DFT results

[hybrid DFT (HSE06)] NiPd5GeSi2 [Amm2]: atomic volume = 13.8 Å³/atom
[HSE06+D3(BJ)] BiIn2SbTe6 [Cm], +6.75% shear strain between [100] and [010] (remark: doubtful: the k-mesh, or the interpolation on it, may be too coarse): density of states within about 0.2 eV of the Fermi energy = 0.045 states/eV per atom